Formula; Symmetry; System; Method; Remark; Result
strontium zirconium titanium oxide Sr2ZrTiO6; I4/m; (100) surface, 8.4 Å film; DFT-PBEsol; -; surface energy 1.13 J/m2
Li3SbSe3; R-3; -; WC; doubtful: it includes the strain energy of another functional's geometry; formation energy -0.85 eV/atom